Crystal  Space group  System  Method  Remark  ²⁷Al nuclear quadrupole coupling constant (NQCC) [MHz]  Voronoi atomic spin population ρ [electrons]
wurtzite AlN  P63mc  Ti on Al's site next to interstitial H, charge -1, spin 1/2, about Cs symmetry, nucleus: Al with 4 N at 1.85 to 1.91 Å, 3.25 Å from the atom with the most spin, mean of 2 alike  r2SCAN on HSE06 geometries  -  -3.28  0.004
theta-alumina  -  oxygen divacancy (VO–VO), charge +1, spin 1/2, on the O site with 3 Al at a mean 1.83 Å and the O site with 3 Al at a mean 1.79 Å, about C1 symmetry, nucleus: Al with 5 O at 1.84 to 1.96 Å, 3.48 Å from the atom with the most spin  r2SCAN on HSE06 geometries  this charge is never the stable one  7.98  0.138